compound & case & method & remark & result \\
\hline
amorphous In-Ga-Zn-O (In:Ga:Zn = 2:3:1) & O atom (bonded to 3 Ga; 2.36 Å from the defect) at an O vacancy (charge 0; the missing O was bonded to 1 In and 3 Ga; nearest metals In at 1.8 Å, Ga at 2.0 Å, Ga at 2.3 Å, Ga at 2.3 Å and Zn at 3.5 Å) & r²SCAN & such values missed their lab check; a learned potential made the glass & C_Q (e²qQ/h) of ¹⁷O 6.01 MHz; asymmetry parameter η of the electric field gradient tensor 0.43 \\
amorphous InGaZnO$_{4}$ & O atom (bonded to 1 In, 1 Ga and 2 Zn; 3.07 Å from the defect) at interstitial H (charge +1; as a hydroxyl; nearest metals Ga at 2.4 Å, Zn at 2.4 Å, Zn at 2.5 Å, Zn at 2.8 Å and Ga at 2.9 Å) & r²SCAN & such values missed their lab check; a learned potential made the glass; the sign means little, as η is near 1 & C_Q (e²qQ/h) of ¹⁷O -3.18 MHz; asymmetry parameter η of the electric field gradient tensor 0.95 \\
amorphous indium-gallium oxide (3:1 In:Ga) & O atom (bonded to 4 In at 2.16 to 2.28 Å), melt-quench model no. 2, without defects & r2SCAN with semicore states & such values missed their lab check; a learned potential made the glass & C_Q (e²qQ/h) of ¹⁷O 1.50 MHz \\
amorphous In-Ga-Zn-O (In:Ga:Zn = 2:1:1) & O atom (bonded to 2 In and 1 Zn; to 2 In and 2 Zn without the defect; 3.30 Å from the defect) at an O vacancy (charge +2; the missing O was bonded to 1 In, 1 Ga and 2 Zn; nearest metals Zn at 1.9 Å, In at 2.4 Å, Zn at 2.8 Å, Ga at 2.8 Å and Ga at 3.6 Å) & LAK on r2SCAN geometries & such values missed their lab check; a learned potential made the glass; includes a lasting rearrangement of the glass & C_Q (e²qQ/h) of ¹⁷O 2.88 MHz \\
amorphous In-Ga-Zn oxide (In:Ga:Zn = 5:1:6) & O atom (bonded to 2 In and 2 Zn at 1.88 to 2.22 Å), defect-free, quenched sample 4 & HSE06 on r2SCAN geometries & such values missed their lab check; a learned potential made the glass & C_Q (e²qQ/h) of ¹⁷O -2.13 MHz \\
amorphous In-Ga-Zn-O (In:Ga:Zn = 3:2:1) & O atom (bonded to 2 In and 1 Ga; 2.44 Å from the defect) at an O vacancy (charge 0; the missing O was bonded to 2 In and 1 Ga; nearest metals In at 1.8 Å, In at 2.3 Å, Ga at 2.6 Å, Ga at 3.0 Å and Ga at 3.3 Å) & HSE06 on r2SCAN geometries & such values missed their lab check; a learned potential made the glass; it may ionize in a larger cell & C_Q (e²qQ/h) of ¹⁷O 5.41 MHz \\
amorphous In-Ga-Zn oxide (In:Ga:Zn = 1:3:2) & O atom (bonded to 2 Ga and 1 Zn; 3.61 Å from the defect) at an O vacancy (charge +2; the missing O was bonded to 1 In, 1 Ga and 1 Zn; nearest metals Zn at 1.7 Å, Ga at 2.0 Å, In at 2.3 Å, Ga at 2.6 Å and Ga at 2.8 Å) & r²SCAN & such values missed their lab check; a learned potential made the glass & C_Q (e²qQ/h) of ¹⁷O 4.22 MHz; asymmetry parameter η of the electric field gradient tensor 0.21 \\
amorphous In-Ga-Zn-O (In:Ga:Zn = 4:2:3) & O atom (neighbours Ga at 1.92 Å (which has 4 O), Zn at 1.96 Å (3 O), Zn at 2.00 Å (4 O), Zn at 2.13 Å (4 O); 2.62 Å from the defect) at an O vacancy holding one H (charge +1; as H on metal; the missing O was bonded to 2 In and 2 Zn; nearest metals In at 2.0 Å, Zn at 2.2 Å, In at 2.3 Å, Zn at 2.6 Å and In at 3.4 Å) & r²SCAN & such values missed their lab check; a learned potential made the glass & C_Q (e²qQ/h) of ¹⁷O 1.76 MHz; asymmetry parameter η of the electric field gradient tensor 0.61 \\
amorphous In-Ga-Zn-O (In:Ga:Zn = 1:1:2) & O atom (bonded to 1 In and 3 Zn; 3.74 Å from the defect) at an O vacancy holding two H (charge 0; as two H on metals; the missing O was bonded to 1 In and 3 Zn; nearest metals Zn at 1.8 Å, In at 2.1 Å, Zn at 2.1 Å, Zn at 2.6 Å and Zn at 3.5 Å) & LAK on r2SCAN geometries & such values missed their lab check; a learned potential made the glass & C_Q (e²qQ/h) of ¹⁷O 2.65 MHz \\
amorphous In-Ga-Zn-O (In:Ga:Zn = 1:1:4) & O atom (bonded to 1 In, 1 Ga and 1 Zn; 3.03 Å from the defect) at an O vacancy holding two H (charge 0; as two H on metals; the missing O was bonded to 2 Ga and 1 Zn; nearest metals Zn at 1.9 Å, Ga at 1.9 Å, Ga at 2.1 Å, Ga at 3.0 Å and Ga at 3.1 Å) & LAK on r2SCAN geometries & such values missed their lab check; a learned potential made the glass; includes a lasting rearrangement of the glass & C_Q (e²qQ/h) of ¹⁷O 5.29 MHz \\
amorphous indium-gallium oxide (1:5 In:Ga) & O atom (bonded to 3 Ga; 2.77 Å from the defect) at an O vacancy (charge 0; the missing O was bonded to 3 Ga; nearest metals Ga at 1.4 Å, Ga at 1.5 Å, Ga at 2.3 Å, Ga at 2.7 Å and Ga at 3.4 Å) & LAK on r2SCAN geometries & such values missed their lab check; a learned potential made the glass; includes a lasting rearrangement of the glass & C_Q (e²qQ/h) of ¹⁷O 5.93 MHz \\
amorphous In-Ga-Zn oxide (In:Ga:Zn = 10:1:1) & O atom (bonded to 2 In and 1 Zn; 3.39 Å from the defect) at an O vacancy (charge 0; the missing O was bonded to 2 In and 1 Ga; nearest metals In at 1.7 Å, In at 1.8 Å, Ga at 2.2 Å, In at 3.6 Å and Zn at 3.8 Å) & LAK on r2SCAN geometries & such values missed their lab check; a learned potential made the glass; it may ionize in a larger cell & C_Q (e²qQ/h) of ¹⁷O 5.01 MHz \\